First-principles data

With scalar-relativistic r2SCAN, we obtain for a pair of neutral P and Ti atoms in vacuum (lowest electronic state found, spin-unrestricted) a ⟨S²⟩ value at R = 1.6 Å of 0.81, a ⟨S²⟩ value at R = 1.8 Å of 0.77 and a ⟨S²⟩ value at R = 2 Å of 0.83.
Calculations on an isolated pair of neutral S and Zr atoms (lowest electronic state found, spin-unrestricted) with scalar-relativistic r2SCAN yield a ⟨S²⟩ value at R = 0.2 Å of 0.00, a ⟨S²⟩ value at R = 0.25 Å of 0.00, a ⟨S²⟩ value at R = 0.3 Å of 0.00, a ⟨S²⟩ value at R = 0.35 Å of 0.00, a ⟨S²⟩ value at R = 0.4 Å of 2.00 and a ⟨S²⟩ value at R = 0.45 Å of 0.00.